Calculated properties

Li$_{2}$PBiO$_{6}$ (R3) | AM05 (remark: doubtful) | harmonic mean of the directional hole effective masses 3.237 m_e